{"formula": "bare W(110) surface", "case": "reaction HfCl4 → HfCl3* + Cl* at a full inhibitor layer of p-toluidine (bound by toluidine → C7H8N* + ½ H2; 2.0 per nm²), 1.48 nm² supercell, gas pressure 10 Pa", "xc": "transition-state theory on r2SCAN+rVV10", "remark": "not checked against measurements; an unconfirmed saddle; with estimated vibrations", "Arrhenius activation energy of the reaction from the adsorbed state (250 °C) [eV]": 1.20, "log10 of the prefactor of the reaction from the adsorbed state in s⁻¹ (250 °C)": 13.1, "log10 of the rate constant of the reaction from the adsorbed state in s⁻¹ (250 °C)": 1.6, "log10 of the reverse rate constant in s⁻¹ (250 °C)": 7.1, "log10 of the forward rate per site in s⁻¹, ignoring the reverse reaction (250 °C)": 0.2}
{"formula": "β-Si3N4", "case": "S on the N site (S_N), 3-fold Si-coordinated N site, mean distance 1.73 Å, total magnetic moment 0 μB for q = +1 and 1 μB for q = 0", "xc": "DFT (r2SCAN)", "remark": "one charge is never the lowest (negative U); from an extrapolated curve; such values missed their lab check", "relaxation energy (charge 0, from the geometry of charge +1) [eV]": 2.01}
{"formula": "Pca2₁ ZrO2 with 6.25% Ce on the cation sites", "case": "(111) thin film, in-plane biaxial strain -3%, one Zr30Ce2O64 quasirandom supercell, homogeneous ferroelectric switching with the path passing through the tetragonal polymorph", "xc": "r2SCAN+rVV10", "volume per cation site (at the transition state) [Å³]": 33.67, "computed band gap (at the transition state) [eV]": 2.6}
{"formula": "gas-phase dissociative ionization e⁻ + SnMe2I → SnMe2⁺ + I + 2 e⁻", "xc": "B2GP-PLYP-D3(BJ)//ωB97X-D3(BJ)", "remark": "not checked against measurements", "thermochemical threshold energy at 0 K [eV]": 9.52}
{"formula": "adsorbed AlH3(N(CH3)3) on NiAl(110) with Al/Ni termination", "xc": "rev-vdW-DF2", "remark": "this method missed its lab check on binding energies", "harmonic free energy of adsorption at 10 Pa (200 °C) [eV]": -0.64, "harmonic free energy of adsorption at 10 Pa (300 °C) [eV]": -0.38, "harmonic free energy of adsorption at 10 Pa (400 °C) [eV]": -0.12}
{"formula": "unimolecular decomposition of YBr3(g) to YBr2(g) and Br(g)", "xc": "ωB97M-V//ωB97X-D3(BJ)", "remark": "not checked against measurements", "bond dissociation energy at 0 K [eV]": 4.62}
{"formula": "the reaction AlH2(acac)* → AlH2* + acac* on Ir(111)", "case": "acac: acetylacetonate", "xc": "optB88-vdW//rev-vdW-DF2", "remark": "the same calculation in rev-vdW-DF2 missed its lab check; the path may rise further; the barrier may be far too high, as the path may not begin at the reactant's lowest pose; only an estimate, as no saddle converged", "energy of the transition state relative to the gas-phase reactant [eV]": -0.15}
{"formula": "amorphous indium-zinc oxide (1:1 In:Zn)", "case": "O atom (bonded to 4 Zn; to 1 In and 3 Zn without the defect; 2.19 Å from the defect) at interstitial H (charge -1; as a hydroxyl; nearest metals In at 2.6 Å, Zn at 2.6 Å, In at 2.6 Å, Zn at 2.7 Å and In at 2.9 Å)", "xc": "DFT (r2SCAN)", "remark": "such values missed their lab check; a learned potential made the glass; it may ionize in a larger cell; metals trap two of the electrons, and in HSE06 such forms are almost never as stable as charge +1", "quadrupole coupling C_Q of ¹⁷O [MHz]": -1.08, "field-gradient asymmetry η": 0.87}
{"formula": "m-HfO2", "case": "B at an interstitial site (B_i), charge -2, spin 1/2, about C1 symmetry, nucleus: Hf with 7 O at 2.03 to 2.29 Å and 1 B at 2.55 Å, 2.55 Å from the atom with the most spin", "xc": "DD-PBE0 on HSE06 geometries", "remark": "this charge is never the stable one", "net spin on the atom (in its Voronoi cell) [electrons]": 0.148}
{"formula": "Zn_Ta substitutional defect in amorphous TaC", "case": "site-averaged", "xc": "DFT (r2SCAN)", "remark": "not checked against measurements; a learned potential made the glass; some hops differ from the host atom's; only 1 site gave a value; sites were chosen for an easy hop of the host's atom", "binding energy to a neighbouring Ta vacancy (positive if they attract) [eV]": 0.47}
{"formula": "bare Ru(0001) surface", "case": "reaction Hf(NMe2)4 → C8H23HfN4* + H* (by C-H scission; Hf(NMe2)4 = tetrakis(dimethylamido)hafnium) at a full inhibitor layer of hexamethyldisilazane (bound by SiMe3(NHSiMe3) → Si2C6H18N* + ½ H2; 1.9 per nm²), 1.57 nm² supercell, gas pressure 10 Pa", "xc": "transition-state theory on r2SCAN+rVV10", "remark": "not checked against measurements; other bonds change too; with estimated vibrations", "log10 of the prefactor of the reaction from the adsorbed state in s⁻¹ (250 °C)": 8.6, "log10 of the rate constant of the reaction from the adsorbed state in s⁻¹ (250 °C)": 4.8}
{"formula": "aqueous-phase [Ce(SO4)2(H2O)5]", "case": "distorted capped square antiprismatic, singlet, ligand bound by 4 sulfuryl O; ligand, in any protonation state: sulfate", "xc": "B3LYP-D4/C-PCM with no outer waters", "highest harmonic wavenumber [cm-1]": 3826}
{"formula": "gas-phase ligand-exchange reaction GaF3 + SiH2Cl2 → GaClF2 + SiH2ClF", "xc": "ωB97X-D3(BJ)", "Ga-Cl distance (new bond in the first product) [Å]": 2.09, "Ga-Cl Mayer bond order (new bond in the first product)": 1.22, "Hirshfeld charge on the Ga in the first product [e]": 0.72, "Si-F distance (new bond in the second product) [Å]": 1.59, "Si-F Mayer bond order (new bond in the second product)": 1.11, "Hirshfeld charge on the Si in the second product [e]": 0.44}
{"formula": "HfSb", "sg": "Cmcm", "case": "r²SCAN geometry, a < b < c setting", "xc": "r2SCAN + Boltzmann transport with a constant mean free path", "remark": "not checked against measurements", "transverse orbital magnetoresistance Δρ/ρ (averaged over three axes, with field times mean free path at 100 T nm) [%]": 1.2, "transverse orbital magnetoresistance Δρ/ρ (averaged over three axes, with field times mean free path at 1000 T nm) [%]": 35, "longitudinal orbital magnetoresistance Δρ/ρ (averaged over three axes, with field times mean free path at 100 T nm) [%]": 0.35, "longitudinal orbital magnetoresistance Δρ/ρ (averaged over three axes, with field times mean free path at 1000 T nm) [%]": 8.5}
{"formula": "clean (100) facet of TiN", "case": "ordered monolayer of the amine C6H7N (R-NH2 → RNH2*, R = phenyl), molecules packed at 4.48 per nm², 2 to a cell", "xc": "rev-vdW-DF2", "remark": "this kind of calculation missed its lab check", "monolayer thickness (from the uncoated surface's top atom to the molecules', not counting H) [Å]": 5.7}
{"formula": "adsorbed Ti atom on Si-terminated TiSi(100) (FeB type)", "case": "most stable termination, unreconstructed", "xc": "RPBE", "remark": "the same calculation in r2SCAN missed its lab check on pure metals' adatoms; a lower path may exist; uses lower magnetic states in which it wasn't relaxed; this ideal face wouldn't be stable in equilibrium", "migration barrier (across [010]) [eV]": 1.67}